With CCSD(T)//ωB97X-D3(BJ), we obtain for the gas-phase bond fission of NbOCl<sub>3</sub> yielding NbCl<sub>3</sub> + O (remark: not checked against measurements; some of this molecule's thresholds have a large triples correction) a bond cleavage energy at 0 K of 7.66 eV.